Simulation summary

formula  space group  system  functional  remark  surface energy σ [J m-2]
LaIr₂Al₃(110) surface  Cmcm  6.2 Å film  DFT-PBEsol  -  1.7
LaYAgZn(110) surface  F-43m  7.7 Å film  DFT (LDA)  doubtful: it includes the strain energy of another functional's geometry  1.0
Ag2GeTe3  Cmc21  (110) surface, 19.8 Å film  HISS  doubtful: it includes the strain energy of another functional's geometry  0.2
ordered PdIn₀.₅Al₀.₅(110) surface  P4/mmm  17.3 Å film  DFT-PBEsol  -  1.2
TaRh₈(110) surface  I4/mmm  11.4 Å film  DFT-PBEsol  -  2.6
Cd3ZnS2Te2  P3m1  (11-20) surface, 10.7 Å film  DFT (LDA)  doubtful: it includes the strain energy of another functional's geometry  0.3
LaZrPd₂Sb₂(11-20) surface  P-3m1  9.1 Å film  HSE12  doubtful: it includes the strain energy of another functional's geometry  1.2
Sc2RuGeSi  C2/m  (010) surface, 8.1 Å film  HISS  doubtful: it includes the strain energy of another functional's geometry  2.3